low-density amorphous InGaZnO4 (5.24 g/cm³), O atom (bonded to 1 In and 2 Ga; 3.45 Å from the defect) at an O vacancy (charge +2; the missing O was bonded to 2 Ga and 1 Zn; nearest metals Zn at 2.3 Å, Ga at 2.5 Å, Ga at 2.7 Å, In at 3.3 Å and Ga at 3.8 Å); LAK on r²SCAN geometries (remark: such values missed their lab check; a learned potential made the glass; includes a lasting rearrangement of the glass); ¹⁷O C_Q 2.51 MHz